With PBEsol, we obtain for monoclinic intermetallic Mo$_{5}$Ag in #10 a cell volume per atom of 15.5 Å3/atom.